## cobalt platinum sulfide Co2PtS3 in P4_2/mmc
r²SCAN+rVV10 results
density: 6.36 g/cm³
energy above competing phases: 31 meV/atom
cohesive energy: 4.70 eV/atom